First-principles data

We ran PET-OMat-S (machine-learned potential) on Ru2PtNi [No. 65] and found that its shear modulus (Hill average) is 126.6 GPa, its Young's modulus (Hill average) is 325.6 GPa, its Poisson's ratio (Hill average) is 0.286, its longitudinal speed of sound in a polycrystal is 5.513 km/s, its transverse speed of sound in a polycrystal is 3.019 km/s and its elastic Debye temperature is 419.6 K.
When Ba4Sb3 [I-43d] is calculated with SevenNet-0 (machine-learned potential), the shear modulus (Hill average) is 9.91 GPa, the Young's modulus (Hill average) is 26.07 GPa, the elastic constant C11 is 41.93 GPa, the elastic constant C12 is 14.42 GPa and the elastic constant C44 is 7.93 GPa.
We ran r²SCAN on PbSnO2 [No. 129] (+1.6% biaxial strain parallel to (001), zero out-of-plane strain) and found that its calculated band gap is 1.18 eV.
When TaWAs2 [No. 25] (biaxially strained by -3.6% in the (100) plane) is calculated with PET-OMat-S (machine-learned potential) (remark: without LO-TO splitting), the highest zone-center phonon is 279 cm-1.
When KNa5S6 [Amm2] is calculated with LDA, the volume is 22.0 Å³/atom.
We ran mBJ on Ba3Sn2TiO9 [P4/mmm] and found that its hole mass (harmonic mean over directions) is 2.071 m_e.
When Pb2RuTaO6 [No. 25] is calculated with HSE03, the largest spin moment on one atom is 0.765 μB.
We ran PBE+U on LiNiGeO4 [Cmcm] and found that its largest spin moment on one atom is 1.710 μB.